DFT results

We ran r2SCAN's harmonic phonons, and in part a learned potential's expansion of a structure that it relaxed and DFT didn't on AcTaO4 (I41/a) and found that its band-gap ZPR with r2SCAN phonons is -659 meV, its band gap renormalization at 300 K relative to the static lattice (r2SCAN phonons) is -944 meV and its temperature coefficient of the bandgap dE_g/dT around 300 K using r2SCAN phonons is -1.546 meV/K. We ran r2SCAN's harmonic phonons, and in part a learned potential's expansion of a structure that it relaxed and DFT didn't on PKU-5 (Al4B6O15) and found that its band-gap ZPR with r2SCAN phonons is -1003 meV, its band gap renormalization at 300 K relative to the static lattice (r2SCAN phonons) is -1097 meV and its temperature coefficient of the bandgap dE_g/dT around 300 K using r2SCAN phonons is -0.686 meV/K.